| Formula | Case | Theory | Remark | Result |
|---|---|---|---|---|
| slab model of the orthorhombic Pca21 ZrO₂ (101) surface (free-standing, 8 cation layers) | polar axis c, in-plane lattice relaxed, with areas as cut, with 1 × (OH⁻ added on the positive face and H⁺ added on the negative face) per 37 Å² cell | r²SCAN+rVV10 | not checked against measurements | mean cation Bader charge in cation layer 1 (counted from the polarization's positive face) 2.62 e; mean cation Bader charge in cation layer 2 (counted from the polarization's positive face) 2.66 e; mean cation Bader charge in cation layer 3 (counted from the polarization's positive face) 2.68 e; mean cation Bader charge in cation layer 4 (counted from the polarization's positive face) 2.68 e; mean cation Bader charge in cation layer 5 (counted from the polarization's positive face) 2.68 e; mean cation Bader charge in cation layer 6 (counted from the polarization's positive face) 2.68 e |
| substrate-free HfO₂ film 2 cation layers thick, cut parallel to the (-111) plane of the monoclinic P21/c crystal | with 4 H2O taken up on each face per 44 Å² cell | r²SCAN+rVV10 | not checked against measurements | mean cation Bader charge in cation layer 1 (counted from the surface, mean of both faces) 2.66 e |
| slab model of the orthorhombic Pca21 Hf₀.₅Zr₀.₅O₂ (001) surface (free-standing, 2 cation layers) | polar axis c, Hf and Zr in alternate planes, bare, faces named by its polarization as cut | r²SCAN+rVV10 | not checked against measurements; the film left that phase as it relaxed, and what it became depends on the search | mean cation Bader charge in cation layer 1 (counted from the polarization's positive face) 2.59 e; mean cation Bader charge in cation layer 2 (counted from the polarization's positive face) 2.59 e |